Simulation summary

CsTaNbTe4 [Pmm2, #25]
functional: vdW-DF3-opt2
formation energy: -0.55 eV/atom

Yb3HgPbH2 [I4mm, #107]
functional: r2SCAN
theoretical band gap: 0.00 eV

LiMgCuBe3 [P63mc, #186]
functional: r2SCAN
magnetic moment: 0.00 μB/atom

CaPd2In [Fm-3m]
functional: r2SCAN
width of the hyperbolic range of photon energy: 0.00 eV
chroma C*: 17
lightness L*: 80
redness a*: 4
yellowness b*: 17
least plasma energy over polarisations: 6.93 eV